KAgRuF6 (P312), H_i^{0}, 27-atom cell, from the pure elements / MACE-MPA-0+D3(BJ) (machine-learned potential) / E_form -0.49 eV
Ta3CrAl2C2 (P3m1), Al_Ta^{0} (site 3 of 3), 32-atom cell, from the pure elements / DFT (PBEsol) / E_form 1.63 eV
SrSnS2F (P4/nmm), V_Sr^{0}, 40-atom cell, from the pure elements / DFT (PBEsol) (remark: doubtful) / E_form 7.93 eV
TiNi2Al5 (I4/mmm), V_Al^{0} (13-fold site), 32-atom cell, from the pure elements / PET-OMAD-S (machine-learned potential) / E_form 2.25 eV